First-principles data

At the HSE06-D3(BJ)//r2SCAN+rVV10 level, the reaction N-H* + ZrCp(NMe2)3 → N-Zr(C5H5)(NMe2)2* + HNMe2 (first ligand exchange) on α-cristobalite SiO₂(101) slab with 4.9 surface NH₂ sites per nm² (lateral cell size 1.63 nm²) (remark: r2SCAN+rVV10 missed its lab check on barriers; the surface is metastable, as it has a lower form) shows an activation barrier (from the adsorbed state) of 0.49 eV, a transition-state energy (relative to the separated reactants) of -0.47 eV, a reverse barrier (from the adsorbed products) of 0.52 eV and an overall barrier (largest rise from any state to a later one, desorption included) of 0.49 eV.